Calculated properties

Compound	Symmetry	Case	Functional	Remark	Result
NbP	I41md	free-standing 0.93 nm diameter [110] nanowire, 20 atoms per repeat, as Nb10P10, 300 K, current along the wire	PBEsol on rescaled r2SCAN geometries	not checked against measurements; partly reconstructed from the ideal cut; functionals differ widely on its moments; the k-mesh may miscount a channel	ballistic conductance (Fermi level shifted by -0.2 eV) 3.79 G₀; ballistic conductance (Fermi level shifted by -0.1 eV) 3.45 G₀; ballistic conductance (Fermi level shifted by +0.1 eV) 4.39 G₀; ballistic conductance (Fermi level shifted by +0.2 eV) 3.22 G₀
hexagonal tungsten carbide	P6̄m2, no. 187	freestanding NW (wire axis ∥ [0001], D = 0.87 nm), wire stoichiometry W₈C₈, 16 atoms in the 1D unit cell, temperature 300 K, axial current flow	RPBE on rescaled r2SCAN geometries	not checked against measurements	ballistic conductance (Fermi level shifted by -0.2 eV) 7.85 G₀; ballistic conductance (Fermi level shifted by -0.1 eV) 6.49 G₀; ballistic conductance (Fermi level shifted by +0.1 eV) 8.68 G₀; ballistic conductance (Fermi level shifted by +0.2 eV) 7.06 G₀
hexagonal niobium disilicide	P6₂22, no. 180	freestanding NW (wire axis ∥ [101̄0], D = 0.45 nm), wire stoichiometry Nb₃Si₆, 9 atoms in the 1D unit cell, temperature 300 K, axial current flow	r2SCAN	not checked against measurements; partly reconstructed from the ideal cut	ballistic conductance 1.91 G₀; ballistic conductance per cross-sectional area 0.937 ×10¹⁵ S/m²; ratio to the bulk's ballistic conductance per area 2.72; ratio to the bulk's conductivity (at the same constant relaxation time) 4.69
cubic ruthenium monosilicide	Pm3̄m, no. 221	freestanding NW (wire axis ∥ [100], D = 0.57 nm), wire stoichiometry Ru₃Si₃, 6 atoms in the 1D unit cell, temperature 300 K, axial current flow	PBEsol + non-self-consistent spin-orbit coupling on rescaled r2SCAN geometries	not checked against measurements	ballistic conductance (Fermi level shifted by -0.2 eV) 1.29 G₀; ballistic conductance (Fermi level shifted by -0.1 eV) 1.64 G₀; ballistic conductance (Fermi level shifted by +0.1 eV) 3.13 G₀; ballistic conductance (Fermi level shifted by +0.2 eV) 4.31 G₀